Calculated properties

Compound	System	Theory	Remark	Result
Ge	substitutional tellurium dopant ($\mathrm{Te_{Ge}}$), minimum-energy configuration at every charge state	DFT-HSE06	-	isotropic elastic dipole in charge state +2 with the Fermi level at the VBM (positive for lattice expansion) 8.2 eV
InP	antimony interstitial defect ($\mathrm{Sb_{i}}$), ground-state configuration along the migration path	DFT-r2SCAN	a rival form or path lies close; this method missed its lab check	isotropic elastic dipole in charge state +3 with the Fermi level at the VBM (positive for lattice expansion) 17.6 eV
c-AsB	calcium interstitial defect ($\mathrm{Ca_{i}}$), ground-state configuration along the migration path	DFT-HSE06	not checked against measurements	isotropic elastic dipole in charge state +2 with the Fermi level at the VBM (positive for lattice expansion) 26.0 eV
Nb	substitutional yttrium dopant ($\mathrm{Y_{Nb}}$)	RPBE	the same calculation in PBEsol missed its lab check	isotropic elastic dipole (positive for lattice expansion) 10.4 eV